Computed values

Crystal; System; Method; Remark; Shortest P–Ru interatomic distance [Å]; Shortest P–Al interatomic distance [Å]; q_Bader(P solute) [e]; Additional expansion perpendicular to the boundary plane vs. the clean boundary [Å]
RuAl (CsCl-type) Σ9[1-10](221) STGB with P on Ru sites; solute coverage 3.75 atoms/nm²; r²SCAN; the solute changed the boundary's structure; 2.31; 2.43; -0.94; 0.19